rhombohedral Ba4Cd4P4BrCl3 (R3m) was studied in r2SCAN+D3(BJ) (remark: doubtful: it includes the strain energy of another functional's geometry), where its ΔH_mix relative to BaCdPCl (R3m) and BaCdPBr (R3m) equals 1.178 meV per atom. Cu substituting for Ni (5-fold site) in orthorhombic Y2CoNi3As4 (C222) (1 in 9) was studied in DFT-r2SCAN, where its electronic density of states near the Fermi level (within about 0.4 eV) equals 0.330 states/eV per atom, its spin polarization ratio near the Fermi energy equals 4.09 %, its total spin magnetic moment of the cell equals 4.91 μB and its maximum spin magnetic moment on a single atom equals 1.420 μB. Within DFT-r2SCAN, I substituting for Te (next to 1 Ca and 5 La) in tetragonal CaLa4Te5 (I4/m) (1 in 15) is found to have a lattice parameter a of 10.23 Å, a c lattice constant of 6.474 Å, a mean dopant–neighbour distance over the 6 closest atoms of 3.331 Å and a change in average atomic volume of 0.016 %. orthorhombic Sr4TiRuO8 (Cmmm) was studied in DFT (LDA), where its total magnetic moment per atom equals 0.14 Bohr magnetons per atom. Within EAM (force field), cubic Ti4Co16CuNi3 (P-43m) is found to have a mean atomic volume of 12.5 Å^3/atom. RuPt6Pd (P4/mmm) was studied in DFT-r2SCAN, where its electronic density of states near the Fermi level (within about 0.4 eV) equals 1.363 states/eV per atom. The (010) surface of CaYO2Cl (C2/m) (3.9 Å film) was studied in HISS, where its ionization energy equals 7.06 eV. Within vdW-DF-cx, Hf substituting for Ti (next to 12 Mn and 4 Ti) in trigonal Ti3Mn8Ga (P3m1) (1 in 9) (remark: doubtful: it includes the strain energy of another functional's geometry) is found to have a substitutional energy of 0.14 eV. A neutral Mg vacancy (site 2 of 4) in Mg3Pd (P63cm) (24-atom cell) was studied in DFT-r2SCAN, where its average displacement of first-nearest-neighbor atoms away from the defect site equals -0.146 Å and its greatest distance moved by any host atom equals 0.777 Å. Within r2SCAN+rVV10, CsBr2F (P4/mmm) is found to have a CBM effective mass of 0.40 m0. Within DFT-HSE06, a neutral Ru-site vacancy in cubic MgNbRuIr (F-43m) (32-atom cell, from the pure elements) (remark: doubtful: it includes the strain energy of another functional's geometry) is found to have an energy of formation of 2.35 eV. Within DFT-HSE06, a (0001) slab of hexagonal Mg2PtSn (P6_3/mmc) (16.9 Å film) is found to have a calculated band gap of 0.00 eV. Within r2SCAN+SOC, tetragonal MgAu6 (P4/mmm) is found to have an electronic density of states near the Fermi level (within about 0.4 eV) of 0.277 states/eV per atom. A neutral Na-site vacancy in hexagonal Na3Ca3AlSb4 (P6_3mc) (44-atom cell, from the pure elements) was studied in DFT-PBEsol (remark: doubtful), where its energy of formation equals 1.35 eV. A (0001) slab of hexagonal InSn3 (P6_3/mmc) (5.5 Å film) was studied in DFT-r2SCAN, where its surface energy γ equals 0.24 J/m^2. Within r2SCAN+SOC, a neutral Ag-site vacancy (site 5 of 5) in tetragonal Ag12GaSn3 (P4/mmm) (32-atom cell, from the pure elements) (remark: doubtful: it includes the strain energy of another functional's geometry) is found to have an energy of formation of 0.50 eV.